At the HSE06+D3(BJ) level, trigonal Pt<sub>2</sub>S<sub>2</sub>Se<sub>4</sub>Sn in P3m1, trigonal (ε_[1-100] = +2.4%, uniaxial) shows a theoretical energy band gap of 0.00 eV.